- Zr8C3N2 in C2/m: DFT-r2SCAN width of the hyperbolic frequency range 0.00 eV, average interband ε₂ between 800 and 2500 nm 28
- Rb$_2$Tl$_3$NpS$_6$ in C2/m: DFT-HSE06 calculated minimum direct energy gap 1.78 eV, calculated band gap including spin-orbit coupling 1.33 eV, calculated direct band gap with SOC 1.41 eV
- KLaSe$_2$ in P6$_3$/mmc: r2SCAN+rVV10 energy above the convex hull 10 meV per atom, atomization energy per atom 4.73 eV atom⁻¹, volumetric mass density 4.36 g/cm3
- W$_2$OsB$_2$ in Pnnm: DFT-r2SCAN calculated band gap including spin-orbit coupling 0.00 eV
- Zr$_4$IrPd$_3$ in Pm: DFT-r2SCAN real permittivity ε′ at 633 nm 1.5, imaginary permittivity ε″ at 633 nm 20
- Au₂CuMg in Fm-3m, #225: DFT-r2SCAN mean atomic volume 15.8 A^3/atom
- MgRh$_4$Sn$_3$ in I4/mmm: DFT-r2SCAN real permittivity ε′ at 633 nm 2.2, imaginary permittivity ε″ at 633 nm 13
- CsRb$_2$Bi in Fm$\bar{3}$m: r2SCAN+rVV10 mean atomic volume 44.8 A^3/atom